Computed values

Crystal & Space group & Method & Remark & Maximum zone-center phonon frequency (no LO-TO splitting) [cm⁻¹] \\
\hline
scandium monotelluride (ScTe) & P6$_{3}$/mmc & DFT (r2SCAN) & without LO-TO splitting & 218 \\